Simulation summary

1. hexagonal HfCuAl (P-6m2): DFT-r2SCAN imaginary dielectric function ε_2 (interband only) at 3 eV 12, imaginary dielectric function ε_2 (interband only) at 5 eV 12
2. cubic WCrMnAl (F-43m): DFT-r2SCAN imaginary dielectric function ε_2 (interband only) at 3 eV 37, imaginary dielectric function ε_2 (interband only) at 5 eV 10
3. tetragonal Y2Pt4P3 (I-4m2): DFT-r2SCAN imaginary dielectric function ε_2 (interband only) at 0.5 eV 17, imaginary dielectric function ε_2 (interband only) at 0.75 eV 15, imaginary dielectric function ε_2 (interband only) at 1 eV 30, imaginary dielectric function ε_2 (interband only) at 1.25 eV 27, imaginary dielectric function ε_2 (interband only) at 1.5 eV 18, imaginary dielectric function ε_2 (interband only) at 2 eV 14
4. trigonal Sb2S (P-3m1): r²SCAN+rVV10 imaginary dielectric function ε_2 (interband only) at 0.5 eV 27, imaginary dielectric function ε_2 (interband only) at 0.75 eV 21, imaginary dielectric function ε_2 (interband only) at 1 eV 16, imaginary dielectric function ε_2 (interband only) at 1.25 eV 14, imaginary dielectric function ε_2 (interband only) at 1.5 eV 13, imaginary dielectric function ε_2 (interband only) at 2 eV 27
5. monoclinic Ba2Ga3Al (Cm): DFT-r2SCAN imaginary dielectric function ε_2 (interband only) at 0.5 eV 29, imaginary dielectric function ε_2 (interband only) at 0.75 eV 22, imaginary dielectric function ε_2 (interband only) at 1 eV 18, imaginary dielectric function ε_2 (interband only) at 1.25 eV 27, imaginary dielectric function ε_2 (interband only) at 1.5 eV 33, imaginary dielectric function ε_2 (interband only) at 2 eV 30
6. LaAg2Sn (Fm-3m): DFT-r2SCAN imaginary dielectric function ε_2 (interband only) at 3 eV 9.2, imaginary dielectric function ε_2 (interband only) at 5 eV 6.6
7. Y3Au4Al4 (Immm): DFT-r2SCAN imaginary dielectric function ε_2 (interband only) at 3 eV 9.0, imaginary dielectric function ε_2 (interband only) at 5 eV 7.8
8. cubic MgHfIrZn (F-43m): DFT-r2SCAN imaginary dielectric function ε_2 (interband only) at 3 eV 16, imaginary dielectric function ε_2 (interband only) at 5 eV 10
9. orthorhombic Au4GaSn (Cmc21): DFT-r2SCAN imaginary dielectric function ε_2 (interband only) at 3 eV 6.9, imaginary dielectric function ε_2 (interband only) at 5 eV 4.9
10. tetragonal MnCo2CuN (P4/mmm): DFT-r2SCAN imaginary dielectric function ε_2 (interband only) at 3 eV 12, imaginary dielectric function ε_2 (interband only) at 5 eV 7.9
11. ScAl3Ge3 (R-3): DFT-r2SCAN imaginary dielectric function ε_2 (interband only) at 0.5 eV 4.1, imaginary dielectric function ε_2 (interband only) at 0.75 eV 6.4, imaginary dielectric function ε_2 (interband only) at 1 eV 12, imaginary dielectric function ε_2 (interband only) at 1.25 eV 20, imaginary dielectric function ε_2 (interband only) at 1.5 eV 19, imaginary dielectric function ε_2 (interband only) at 2 eV 19
12. CaCoP (P4/nmm): r²SCAN+rVV10 imaginary dielectric function ε_2 (interband only) at 0.5 eV 42, imaginary dielectric function ε_2 (interband only) at 0.75 eV 43, imaginary dielectric function ε_2 (interband only) at 1 eV 34, imaginary dielectric function ε_2 (interband only) at 1.25 eV 20, imaginary dielectric function ε_2 (interband only) at 1.5 eV 13, imaginary dielectric function ε_2 (interband only) at 2 eV 12
13. tetragonal SrTcMnP2 (I-4m2): DFT-r2SCAN imaginary dielectric function ε_2 (interband only) at 0.5 eV 19, imaginary dielectric function ε_2 (interband only) at 0.75 eV 18, imaginary dielectric function ε_2 (interband only) at 1 eV 19, imaginary dielectric function ε_2 (interband only) at 1.25 eV 17, imaginary dielectric function ε_2 (interband only) at 1.5 eV 18, imaginary dielectric function ε_2 (interband only) at 2 eV 15
14. triclinic AuAsTe (P-1): r²SCAN+rVV10 imaginary dielectric function ε_2 (interband only) at 0.5 eV 19, imaginary dielectric function ε_2 (interband only) at 0.75 eV 13, imaginary dielectric function ε_2 (interband only) at 1 eV 17, imaginary dielectric function ε_2 (interband only) at 1.25 eV 22, imaginary dielectric function ε_2 (interband only) at 1.5 eV 18, imaginary dielectric function ε_2 (interband only) at 2 eV 12
15. tetragonal Ti2NiAl (I4/mmm): DFT-r2SCAN imaginary dielectric function ε_2 (interband only) at 0.5 eV 64, imaginary dielectric function ε_2 (interband only) at 0.75 eV 42, imaginary dielectric function ε_2 (interband only) at 1 eV 38, imaginary dielectric function ε_2 (interband only) at 1.25 eV 36, imaginary dielectric function ε_2 (interband only) at 1.5 eV 25, imaginary dielectric function ε_2 (interband only) at 2 eV 18
16. tetragonal Pt15AlSn4 (P4/mmm): DFT-r2SCAN imaginary dielectric function ε_2 (interband only) at 0.5 eV 15, imaginary dielectric function ε_2 (interband only) at 0.75 eV 13, imaginary dielectric function ε_2 (interband only) at 1 eV 21, imaginary dielectric function ε_2 (interband only) at 1.25 eV 30, imaginary dielectric function ε_2 (interband only) at 1.5 eV 34, imaginary dielectric function ε_2 (interband only) at 2 eV 44
17. hexagonal Pr5Bi3 (P63/mcm): r²SCAN+rVV10 imaginary dielectric function ε_2 (interband only) at 3 eV 14, imaginary dielectric function ε_2 (interband only) at 5 eV 11
18. NiCu3Al6 (P3m1): DFT-r2SCAN imaginary dielectric function ε_2 (interband only) at 0.5 eV 29, imaginary dielectric function ε_2 (interband only) at 0.75 eV 10, imaginary dielectric function ε_2 (interband only) at 1 eV 13, imaginary dielectric function ε_2 (interband only) at 1.25 eV 18, imaginary dielectric function ε_2 (interband only) at 1.5 eV 17, imaginary dielectric function ε_2 (interband only) at 2 eV 24
19. NiPTe (Pmn21): DFT-r2SCAN imaginary dielectric function ε_2 (interband only) at 0.5 eV 42, imaginary dielectric function ε_2 (interband only) at 0.75 eV 27, imaginary dielectric function ε_2 (interband only) at 1 eV 27, imaginary dielectric function ε_2 (interband only) at 1.25 eV 22, imaginary dielectric function ε_2 (interband only) at 1.5 eV 24, imaginary dielectric function ε_2 (interband only) at 2 eV 25
20. tetragonal Ti2MoRu (P4/mmm): DFT-r2SCAN imaginary dielectric function ε_2 (interband only) at 3 eV 24, imaginary dielectric function ε_2 (interband only) at 5 eV 14
21. tetragonal Ca2Au7Zn (P-4m2): DFT-r2SCAN imaginary dielectric function ε_2 (interband only) at 3 eV 7.5, imaginary dielectric function ε_2 (interband only) at 5 eV 5.4
22. Sc2IrAu (P4/mmm): DFT-r2SCAN imaginary dielectric function ε_2 (interband only) at 3 eV 7.1, imaginary dielectric function ε_2 (interband only) at 5 eV 13
23. Sr4AuGa3 (Pmm2): DFT-r2SCAN imaginary dielectric function ε_2 (interband only) at 0.5 eV 58, imaginary dielectric function ε_2 (interband only) at 0.75 eV 31, imaginary dielectric function ε_2 (interband only) at 1 eV 20, imaginary dielectric function ε_2 (interband only) at 1.25 eV 15, imaginary dielectric function ε_2 (interband only) at 1.5 eV 17, imaginary dielectric function ε_2 (interband only) at 2 eV 9.5
24. tetragonal Mg2RhAg (P4/mmm): DFT-r2SCAN imaginary dielectric function ε_2 (interband only) at 0.5 eV 39, imaginary dielectric function ε_2 (interband only) at 0.75 eV 55, imaginary dielectric function ε_2 (interband only) at 1 eV 30, imaginary dielectric function ε_2 (interband only) at 1.25 eV 20, imaginary dielectric function ε_2 (interband only) at 1.5 eV 17, imaginary dielectric function ε_2 (interband only) at 2 eV 11